Computed values

Crystal  Symmetry  Case  Theory  Remark  Result
Pd$_{2}$Ni$_{2}$SiGe$_{3}$  No. 6  -1% equibiaxial strain in (001)  GGA-PBEsol  -  near-Fermi-level density of states (DOS, window half-width ≈ 0.2 eV) 0.318 states/eV per atom; energy relative to the unstrained structure 1.954 meV/atom; average in-plane stress (tensile positive) -2.163 GPa
Mg$_{5}$Ag  No. 155  -  WC  doubtful  near-Fermi-level density of states (DOS, window half-width ≈ 0.2 eV) 0.293 states/eV per atom